Computed values

Calculations on Sb2Se2Te (space group R3m, rhombohedral) with PET-OMAD-S+D3(BJ) (machine-learned potential) yield an energy of formation of -0.22 eV/atom.